Ga4 Ir3 La2 Ni1 (P4̄m2)
functional: r2SCAN meta-GGA
electric field gradient (EFG) Vzz at nickel nuclei: 0.02 ×10²¹ V/m²